Q: What does PBEsol give for the (001) surface of LiCeSn2 (space group Cmcm) (6.8 Å film)?
A: The mean nearest-neighbour distance is 2.832 angstrom, the vertical distance between the film's topmost and bottommost nuclei is 5.346 angstrom and the minimum interatomic distance is 2.542 angstrom.